Calculated properties

Calculations on the (110) face of Cd14 Sn1 Te16 (P4̄2m, #111) with r²SCAN+rVV10 yield a surface energy of 0.4 J/m².
Calculations on the (100) face of Ag1 In3 Mn3 Pd1 Rh4 (I4̄m2, #119) with r²SCAN yield a surface energy of 1.6 J/m².
Calculations on the (022̄1) face of Lu2 Mg7 (R3m, #160) with r²SCAN yield a surface energy of 0.9 J/m².
With r²SCAN, we obtain for the (210) face of Ru15 Sb1 Ti16 (Fm3̄m, #225) a surface energy of 2.7 J/m².
With r²SCAN, we obtain for the (01-12) surface of KNbO2 (R3m) (remark: may be polar) a surface energy of 1.1 J/m².
Calculations on the (100) face of As2 Mg4 Se1 (Fd3̄m, #227) with r²SCAN yield a surface energy of 0.7 J/m².
Calculations on the (100) face of Cs2 Sn1 Te3 (P1̄, #2) with r²SCAN yield a surface energy of 0.1 J/m².
Calculations on the (0001) face of O1 S1 W1 (R3m, #160) with r²SCAN+D4 (remark: may be polar) yield a surface energy of 0.3 J/m².
With r²SCAN, we obtain for the (11-20) surface of AgCu3I4 (R3m) a surface energy of 0.1 J/m².
With r²SCAN, we obtain for the (112̄0) face of Al2 Au3 Ga2 Pd3 Zn2 (P3̄m1, #164) a surface energy of 0.9 J/m².
Calculations on the (201) face of K1 Na2 Sb1 Se3 (P2₁3, #198) with r²SCAN+rVV10 yield a surface energy of 0.4 J/m².
Calculations on the (312) face of Bi1 O2 Y2 (Cmce, #64) with r²SCAN (remark: perhaps lowered by a distortion) yield a surface energy of 0.9 J/m².
With r²SCAN, we obtain for the (102̄) face of La4 O13 Si4 (P2₁, #4) a surface energy of 0.9 J/m².
With r²SCAN, we obtain for the (110) face of Cu4 Pd1 Y1 (F4̄3m, #216) a surface energy of 1.6 J/m².
Calculations on the (301) face of Ba1 I4 Sr1 (P2₁2₁2₁, #19) with r²SCAN+rVV10 (remark: perhaps lowered by a distortion) yield a surface energy of 0.3 J/m².
With r²SCAN+rVV10, we obtain for the (101) face of Li3 Se4 Ti1 Tl1 (Pnma, #62) a surface energy of 0.3 J/m².
Calculations on the (211) face of Mg1 P2 Sn1 (I4̄2d, #122) with r²SCAN yield a surface energy of 0.9 J/m².
Calculations on the (0001) face of Hf1 N1 Pb1 Ti1 (P6̄m2, #187) with r²SCAN yield a surface energy of 1.0 J/m².
Calculations on the (011) face of rubidium tetraiodozincate (P2₁/m, #11) with r²SCAN yield a surface energy of 0.1 J/m².
With r²SCAN+rVV10, we obtain for the (11-22) surface of Ga5O6N (P63mc) (remark: may be polar) a surface energy of 1.4 J/m².
Calculations on the (211) face of Ni5 Zn8 (I4̄3m, #217) (NM calculation) with r²SCAN yield a surface energy of 1.6 J/m².
With r²SCAN, we obtain for the (101̄1) face of Al3 Lu2 Os1 (R3̄m, #166) a surface energy of 1.6 J/m².
Calculations on the (011) face of Pt1 Tm2 (Pnma, #62) with r²SCAN yield a surface energy of 1.3 J/m².
With PBEsol, we obtain for the (011̄5) face of Ba1 Pd1 Pt2 (R3̄m, #166) a surface energy of 1.2 J/m².